Simulation summary

| Crystal | Symmetry | Case | Functional | Remark | Formation energy [eV] |
|---|---|---|---|---|---|
| Ti3TaNb2Ru6 | P-3m1 | neutral Ti-on-Nb antisite, 36-atom cell, from the pure elements | r²SCAN+SOC | - | -1.35 |
| Ti3WGeSi7 | P2 | neutral Si vacancy (site 5 of 7), 36-atom cell, from the pure elements | r2SCAN | - | 2.11 |
| trigonal ordered Cd0.5Hg0.5S0.5Te0.5 | P3m1, No. 156 | neutral Cd on the Te site (site 3 of 3), 36-atom supercell, elemental reference states | PBEsol+D3(BJ) | doubtful: it includes the strain energy of another functional's geometry | 2.87 |
| triclinic disodium disulfate | P-1, No. 2 | neutral O vacancy (site 2 of 7), 44-atom supercell, elemental reference states | HSE06 | - | 2.53 |
| MgLa3Al2 | P-3m1 | neutral La vacancy (next to 4 Al and 4 Mg), 48-atom cell, from the pure elements | r²SCAN+D3(BJ) | - | 1.37 |
| tetragonal Sn3GaPd4Y2 | P-4m2, No. 115 | neutral Y vacancy, 30-atom supercell, elemental reference states | r2SCAN | - | 3.57 |
| trigonal AlAuCa | P31m, No. 157 | neutral Ca vacancy, 27-atom supercell, elemental reference states | HSE06 | doubtful: it includes the strain energy of another functional's geometry | 2.26 |
| triclinic TiKPSe5 | P-1, No. 2 | neutral K self-interstitial, 32-atom supercell, elemental reference states | HSE06 | - | -1.69 |
| CaRh2Ge2 | P4/nmm | neutral Rh vacancy (5-fold site), 30-atom cell, from the pure elements | vdW-DF2 | doubtful: it includes the strain energy of another functional's geometry | 0.10 |
| tetragonal ordered Hf0.75Zr0.25O2 | P-42m, No. 111 | neutral O vacancy (4-fold site), 24-atom supercell, elemental reference states | r2SCAN | - | 6.54 |
| rhombohedral ordered W0.5Mo0.5 | R3, No. 146 | neutral W on the Mo site (14-fold site), Mo-rich case, periodic cell with 32 atoms | LDA | doubtful: it includes the strain energy of another functional's geometry | -0.23 |
| hexagonal AlZn2Sr4Si5 | P-6m2, No. 187 | neutral Sr self-interstitial, 36-atom supercell, elemental reference states | r2SCAN | - | 2.51 |
| Au5Ag4In2 | Pbam | neutral Au vacancy (next to 8 Ag and 4 Au), 44-atom cell, from the pure elements | HSE06 | doubtful: it includes the strain energy of another functional's geometry | 0.66 |
| tetragonal InIr4Ti3 | P4/mmm, No. 123 | neutral In vacancy, 32-atom supercell, elemental reference states | PBEsol | - | 1.96 |
| tetragonal Cr5MgS8 | I-4m2, No. 119 | neutral Mg self-interstitial, 28-atom supercell, elemental reference states | TM | doubtful: it includes the strain energy of another functional's geometry | -1.18 |
| hexagonal NiRu2Mo3 | P-6m2, No. 187 | neutral Ru vacancy, 54-atom supercell, elemental reference states | HSE06 | doubtful: it includes the strain energy of another functional's geometry | 3.20 |